Simulation summary

1. SrCaAgMg (space group Pm), 1 + 1 superlattice: AM05 (remark: doubtful: it includes the strain energy of another functional's geometry) ΔHf -0.11 eV per atom
2. In2Ag2SeSTe2 (space group R3m), 1 + 1 superlattice: MACE-MPA-0 (machine-learned potential) elastic stiffness coefficient c44 9.43 GPa, isotropic Poisson ratio (VRH) 0.405, polycrystalline longitudinal sound velocity 3.126 km s⁻¹, polycrystalline transverse sound velocity 1.250 km s⁻¹, Debye temperature from elastic constants 133.7 K